Formula; Space group; System; Method; Result
HfTi2V6Mn3; Immm; -3.6% biaxial strain in the (001) plane; PET-OMat-S (machine-learned potential); "strain-induced change in total energy 35.42 meV atom⁻¹; average in-plane stress (σ_xx + σ_yy)/2 (tensile > 0) -11.73 GPa"
Mg5S4Te; I-4m2; +0.75% biaxial strain in the (001) plane; DFT (PBEsol); "strain-induced change in total energy 0.320 meV atom⁻¹; average in-plane stress (σ_xx + σ_yy)/2 (tensile > 0) 0.277 GPa"
ZrTiTe4; P2/m; +1.8% shear strain between [010] and [100]; HSE06+D3(BJ); "strain-induced change in total energy 0.904 meV atom⁻¹; shear stress σ_s 0.594 GPa"
CsK2Rb2F5; C2/m; ε_[001] = -3%, uniaxial; DFT (PBEsol); "strain-induced change in total energy 1.680 meV atom⁻¹; uniaxial stress (tension positive) -0.799 GPa"
2H graphite (carbon); -; ε_[1-100] = -1%, uniaxial; rVV10; "strain-induced change in total energy 3.125 meV atom⁻¹; uniaxial stress (tension positive) -10.47 GPa"
4H-SiC; P63mc; +0.8% uniaxial strain along [11-20]; DFT (r2SCAN); "strain-induced change in total energy 1.000 meV atom⁻¹; uniaxial stress (tension positive) 3.938 GPa"
In3Ga2P4As; Imm2; biaxial ε_∥ = -1%, (001) plane; r²SCAN-L; "strain-induced change in total energy 1.753 meV atom⁻¹; average in-plane stress (σ_xx + σ_yy)/2 (tensile > 0) -1.040 GPa"
Mg3AlGaSe6; R3m; ε_[1-100] = +1.5%, uniaxial; PET-OMAD-S+D3(BJ) (machine-learned potential); "strain-induced change in total energy 0.681 meV atom⁻¹; uniaxial stress (tension positive) 0.645 GPa"
rock-salt TiC; Fm-3m; +1.5% uniaxial strain along [001], other dimensions held; PET-MAD-S 1.6 (machine-learned potential); "strain-induced change in total energy 3.337 meV atom⁻¹; uniaxial stress (tension positive) 6.857 GPa"
Hf2V3Pt; R-3m; ε_[0001] = +0.75%, uniaxial; PET-OMAD-S (machine-learned potential); "strain-induced change in total energy 0.546 meV atom⁻¹; uniaxial stress (tension positive) 1.492 GPa"
α-aluminum; -; ε_[111] = -2.4%, uniaxial; MEAM (force field); "strain-induced change in total energy 2.531 meV atom⁻¹; uniaxial stress (tension positive) -2.027 GPa"
wurtzite beryllium telluride; P6_3mc; biaxial ε_∥ = +2.4%, (0001) plane; GFN1-xTB (tight binding); "strain-induced change in total energy 15.85 meV atom⁻¹; average in-plane stress (σ_xx + σ_yy)/2 (tensile > 0) 4.744 GPa"
HfPdCuIn; F-43m; biaxial ε_∥ = +1.5%, (110) plane; SevenNet-l3i5 (machine-learned potential); "strain-induced change in total energy 3.514 meV atom⁻¹; average in-plane stress (σ_xx + σ_yy)/2 (tensile > 0) 2.117 GPa"
GeC; R-3m; -1.5% biaxial strain in the (10-10) plane; GFN1-xTB (tight binding); "strain-induced change in total energy 6.474 meV atom⁻¹; average in-plane stress (σ_xx + σ_yy)/2 (tensile > 0) -5.501 GPa"
BaTiF6 (barium hexafluorotitanate); R-3m; ε_[11-20] = +1.2%, uniaxial; DFT (r2SCAN); "strain-induced change in total energy 0.513 meV atom⁻¹; uniaxial stress (tension positive) 0.931 GPa"
Hg3Zn2Te5; I-4m2; +2.4% strain along [001], no Poisson relaxation; DFT (r2SCAN); "strain-induced change in total energy 3.310 meV atom⁻¹; uniaxial stress (tension positive) 1.342 GPa"
GeSi5; I-4m2; ε_[001] = -1.6%, uniaxial; Tersoff (force field); "strain-induced change in total energy 1.548 meV atom⁻¹; uniaxial stress (tension positive) -1.504 GPa"
CuAu-ordered InGaP2; -; ε_[001] = -1%, uniaxial; MACE-MPA-0 (machine-learned potential); "strain-induced change in total energy 0.514 meV atom⁻¹; uniaxial stress (tension positive) -0.694 GPa"
K2TlAsCl6; R3; biaxial ε_∥ = -0.8%, (11-20) plane; DFT (r2SCAN); "strain-induced change in total energy 0.248 meV atom⁻¹; average in-plane stress (σ_xx + σ_yy)/2 (tensile > 0) -0.162 GPa"
zircon (ZrSiO4); -; biaxial ε_∥ = -1%, (110) plane; rigid-ion Morse (force field); "strain-induced change in total energy 2.483 meV atom⁻¹; average in-plane stress (σ_xx + σ_yy)/2 (tensile > 0) -3.689 GPa"
In4AsP3; Pm-3m; ε_[110] = +2%, uniaxial; GFN1-xTB (tight binding); "strain-induced change in total energy 1.418 meV atom⁻¹; uniaxial stress (tension positive) 1.305 GPa"
rhombohedral lanthanum aluminate; R-3c; biaxial ε_∥ = -1.5%, (0001) plane; PBEsol+D3(BJ); "strain-induced change in total energy 7.078 meV atom⁻¹; average in-plane stress (σ_xx + σ_yy)/2 (tensile > 0) -7.334 GPa"
Pb5S3Se2; R-3m; ε_[0001] = -4.5%, uniaxial; BEEF-vdW; "strain-induced change in total energy 8.774 meV atom⁻¹; uniaxial stress (tension positive) -2.033 GPa"
Hf3TiO8; C2/m; biaxial ε_∥ = -0.8%, (001) plane; r²SCAN+D3(BJ); "strain-induced change in total energy 1.534 meV atom⁻¹; average in-plane stress (σ_xx + σ_yy)/2 (tensile > 0) -2.571 GPa"
cubic Na3Sb; Fm-3m; +2.25% biaxial strain in the (001) plane, other dimensions held; DFT (PBEsol); "strain-induced change in total energy 3.622 meV atom⁻¹; average in-plane stress (σ_xx + σ_yy)/2 (tensile > 0) 0.955 GPa"
HfSn4S6Se4; P3m1; biaxial ε_∥ = -1.5%, (0001) plane; PET-OMat-S+D3(BJ) (machine-learned potential); "strain-induced change in total energy 4.876 meV atom⁻¹; average in-plane stress (σ_xx + σ_yy)/2 (tensile > 0) -2.230 GPa"
AlBN2; R3m; biaxial ε_∥ = +3%, (0001) plane; DFT (r2SCAN); "strain-induced change in total energy 25.15 meV atom⁻¹; average in-plane stress (σ_xx + σ_yy)/2 (tensile > 0) 15.88 GPa"
Ba2AlNbO6; Fm-3m; +2.4% uniaxial strain along [111], other dimensions held; DFT (r2SCAN); "strain-induced change in total energy 7.793 meV atom⁻¹; uniaxial stress (tension positive) 8.018 GPa"
B6P2AsSb3; P3m1; biaxial ε_∥ = -2.4%, (10-10) plane; optPBE-vdW; "strain-induced change in total energy 17.70 meV atom⁻¹; average in-plane stress (σ_xx + σ_yy)/2 (tensile > 0) -7.780 GPa"
Mg2SiO4 (magnesium orthosilicate); P-3m1; ε_[1-100] = -1.2%, uniaxial; SevenNet-l3i5 (machine-learned potential); "strain-induced change in total energy 0.620 meV atom⁻¹; uniaxial stress (tension positive) -1.559 GPa"
Sr2SnI6; C2/m; biaxial ε_∥ = +3%, (001) plane; rVV10; "strain-induced change in total energy 5.962 meV atom⁻¹; average in-plane stress (σ_xx + σ_yy)/2 (tensile > 0) 0.679 GPa"
orthorhombic potassium niobate; -; biaxial ε_∥ = +1.6%, (010) plane; PET-OMat-S+D3(BJ) (machine-learned potential); "strain-induced change in total energy 6.248 meV atom⁻¹; average in-plane stress (σ_xx + σ_yy)/2 (tensile > 0) 4.537 GPa"